* NiIr [#65]: LDA (remark: doubtful: it includes the strain energy of another functional's geometry) E_form 0.27 eV/atom